First-principles data

Task: estimate the DFT-r2SCAN result for cleavage on the (111) plane of cadmium telluride [F-43m] (remark: this method missed its lab check; may depend on the slab's thickness; leaves out plastic flow and lattice trapping).
Answer: Griffith fracture toughness K_Ic (min. over crack front orientations) 0.183 MPa m^0.5 and maximum Griffith mode-I fracture toughness over crack-front directions 0.186 MPa m^0.5

Task: estimate the DFT-r2SCAN result for an Au atom occupying a Si lattice site in 4H-silicon carbide (at the h site of Si, total magnetic moment 3 μ_B for q = 0 and 2 μ_B for q = -1) (remark: such values missed their lab check).
Answer: free-to-bound emission linewidth at 0 K (electron capture in charge state 0) 0.30 eV and emission linewidth at 0 K for hole capture by the -1 charge state 0.30 eV